Simulation summary

ZrSnHfSe5Te in Cm by rev-vdW-DF2 (remark: doubtful: it includes the strain energy of another functional's geometry) → formation energy -0.90 eV per atom
H2As2ZrO6 in P-3 by rVV10 → formation energy -1.62 eV per atom
VWMoSi6 in Fmm2 by hybrid DFT (HSE06) → formation energy -0.46 eV per atom
K3H2Cl in P-3m1 by RPA@r²SCAN → formation energy -0.94 eV per atom
Cu3Ru in I4/mmm by DFT (r2SCAN) → formation energy 0.30 eV per atom
Pt3NiCo2Fe2 in Fmmm by DFT (PBEsol) → formation energy -0.13 eV per atom
K6Cu2IBr3 in C2 by DFT (r2SCAN) → formation energy -1.11 eV per atom
AlGaPN in Pmm2 by DFT (PBEsol) → formation energy -0.52 eV per atom
Nb3Si2 in P4/mbm by hybrid DFT (HSE06) → formation energy -0.78 eV per atom
PtIrNiNb in Pmmm by RPA@PBEsol (remark: doubtful: it includes the strain energy of another functional's geometry) → formation energy -0.51 eV per atom
NbLaMg2O6 in R3 by DFT (PBEsol) → formation energy -2.94 eV per atom
Ag2YLa in P4/mmm by PET-OMat-S (machine-learned potential) → formation energy -0.31 eV per atom